DFT results

Crystal, Symmetry, System, Theory, Remark, Result
InGaZnO4, P2/m, "Au on Ga's site, with its cations ordered, net spin 0 μB at charge 0 and 1 μB at charge -1", HISS, -, "total mass-weighted distortion ΔQ (0/-1) 4.63 amu^½ Å; largest atom displacement on changing charge state, 0/-1 0.25 angstrom"
the gas-phase dissociative electron attachment e⁻ + Zr(NMe2)2 → Zr(NMe2)⁻ + NMe2, -, -, r²SCAN-D4//ωB97X-D3(BJ), not checked against measurements; a ground state's spin is unsure, thermodynamic energy threshold E_thr at 0 K 3.25 eV
Σ3 (111)[1-10] symmetric tilt grain boundary in diamond-cubic Ge, -, -, DFT (r2SCAN), -, "radius of the largest interstitial hole, to the nearest nucleus 2.63 angstrom"
tellurium grain-boundary diffusion along the CSL Σ5 (210)[001] symmetric tilt boundary in face-centred cubic silver, -, -, DFT-PBEsol, the same calculation in r2SCAN missed its lab check, substitutional Te energy relative to the most stable Te site there 0.00 eV; excess energy of the Te_Ag–V_Ag defect complex over the most favorable Te state there 0.20 eV; relative stability of the Te interstitial/interstitialcy (energy above the lowest-energy Te state there) 0.18 eV